DFT results

B3LYP-D4/C-PCM run on transition state in the aqueous cleavage of the Hf-O bond of Hf(OH)3-OHf(OH)3 (a cluster model of HfO2) by OH⁻, no further explicit waters, etchant at 1 mol/L, hydrolysis; at this point: Hf-O breaks finished: Hf-O distance (bond to the leaving group) = 3.129 Å, magnitude of the imaginary frequency = 101 cm-1